At the HSE06 level, an Al atom occupying a Hf lattice site in m-HfO2 (charge 0, spin 1/2, about C1 symmetry, nucleus: Hf with 7 O at 2.03 to 2.29 Å, 2.29 Å from the atom with the most spin) (remark: a lower, rearranged state exists; the isotropic part lacks core polarization) shows a ¹⁷⁷Hf principal hyperfine coupling constant (smallest in magnitude) of -13.9 MHz, an intermediate-magnitude principal value of the ¹⁷⁷Hf hyperfine tensor of -14.5 MHz and a hafnium-177 hyperfine interaction tensor eigenvalue farthest from zero of -16.6 MHz.